Q: What does r²SCAN give for Pd3Se8 (space group P21)?
A: The magnetic moment is 0.00 μB/atom.

Q: What does r²SCAN give for LaThB4C2 (space group R-3m)?
A: The magnetic moment is 0.00 μB/atom.

Task: estimate the r²SCAN+rVV10 result for CsCrTe (space group P4/nmm).
Answer: magnetic moment 0.00 μB/atom

Task: estimate the r²SCAN result for Dy2CrO6 (space group C2/c) (remark: 4f moments left out).
Answer: magnetic moment 0.00 μB/atom